Computed values

With PW91, we obtain for full-Heusler MnNi<sub>2</sub>Ge an E<sub>form</sub> of -0.20 eV/atom.

Calculations on CuCoSi<sub>2</sub> (space group Pmn2<sub>1</sub>) with rSCAN (remark: doubtful: it includes the strain energy of another functional's geometry) yield an E<sub>form</sub> of -0.12 eV/atom.

With DFT-r2SCAN, we obtain for Sr<sub>2</sub>H<sub>3</sub>NO<sub>6</sub> (space group P-62m) an E<sub>form</sub> of -1.69 eV/atom.

Calculations on ZrHf<sub>2</sub>SiO<sub>8</sub> (space group Pmm2) with vdW-DF2 (remark: doubtful: it includes the strain energy of another functional's geometry) yield an E<sub>form</sub> of -3.27 eV/atom.

With PET-MAD-S 1.6 (machine-learned potential), we obtain for In2AsBi (space group P-4m2) an E<sub>form</sub> of 0.04 eV/atom.

With RPBE, we obtain for FePtCo6 (space group P4/mmm) (remark: doubtful: it includes the strain energy of another functional's geometry) an E<sub>form</sub> of 0.01 eV/atom.

With DFT-PBEsol, we obtain for TaZrC<sub>2</sub> (space group P3m1) an E<sub>form</sub> of -0.83 eV/atom.

Calculations on RuRhAl2 (space group P4/mmm) with PET-OMat-S (machine-learned potential) yield an E<sub>form</sub> of -0.89 eV/atom.

Calculations on WVS4 (space group P-6m2, #187) with PET-OMat-S (machine-learned potential) (remark: doubtful: it includes the strain energy of another functional's geometry) yield an E<sub>form</sub> of -0.83 eV/atom.

Calculations on WMoN2 (space group P63/mmc) with PET-OMAD-S (machine-learned potential) yield an E<sub>form</sub> of -0.46 eV/atom.

Calculations on Pt<sub>2</sub>GeSi (space group Pmn2<sub>1</sub>) with SevenNet-l3i5 (machine-learned potential) yield an E<sub>form</sub> of -0.60 eV/atom.

Calculations on TlGaSeTe (space group Cm) with optB88-vdW (remark: doubtful: it includes the strain energy of another functional's geometry) yield an E<sub>form</sub> of -0.31 eV/atom.

With DFT-PBEsol, we obtain for Sn2SiGeS8 (space group Imm2) an E<sub>form</sub> of -0.21 eV/atom.

Calculations on CsZnAs3O6 (space group R3) with r2SCAN+D3(BJ) (remark: doubtful: it includes the strain energy of another functional's geometry) yield an E<sub>form</sub> of -1.40 eV/atom.

With DFT (LDA), we obtain for Si<sub>3</sub>CO<sub>8</sub> (space group C2) (remark: doubtful: it includes the strain energy of another functional's geometry) an E<sub>form</sub> of -2.62 eV/atom.

Calculations on SnZrBa<sub>2</sub>O<sub>6</sub> (space group P4/mmm) with DFT-PBE (remark: doubtful: it includes the strain energy of another functional's geometry) yield an E<sub>form</sub> of -2.73 eV/atom.

With DFT-r2SCAN, we obtain for AlGa<sub>5</sub>InSb<sub>7</sub> (space group R3m) (remark: doubtful: it includes the strain energy of another functional's geometry) an E<sub>form</sub> of -0.22 eV/atom.

With MS2, we obtain for TiZrSn<sub>2</sub>O<sub>6</sub> (space group I4mm) (remark: doubtful: it includes the strain energy of another functional's geometry) an E<sub>form</sub> of -2.49 eV/atom.

With MS2, we obtain for YHF<sub>2</sub> (space group P4/mmm) an E<sub>form</sub> of -2.82 eV/atom.

With DFT-PBEsol, we obtain for Cd<sub>6</sub>S<sub>5</sub>Se (space group P3m1) an E<sub>form</sub> of -0.61 eV/atom.

With PET-OMat-S (machine-learned potential), we obtain for 6H-silicon carbide (space group P6<sub>3</sub>mc) (initially P63mc, polymorph 1) (remark: doubtful: it includes the strain energy of another functional's geometry) an E<sub>form</sub> of -0.26 eV/atom. In the lab, SiC (P63mc) shows a formation enthalpy of -65.2 kJ/mol (6H, 298 K).

Calculations on ZrHfN<sub>2</sub> (space group C2/m) with PET-MAD-S 1.6 (machine-learned potential) yield an E<sub>form</sub> of -1.95 eV/atom.

Calculations on InAu7O4 (space group C2/m) with SevenNet-l3i5 (machine-learned potential) (remark: doubtful: it relaxed to a cell whose proportions differ from the given one's by over 8%) yield an E<sub>form</sub> of -0.12 eV/atom.

With DFT-PBE, we obtain for FeMo<sub>4</sub>Sm<sub>9</sub> (space group P6<sub>3</sub>/mmc) an E<sub>form</sub> of 0.22 eV/atom.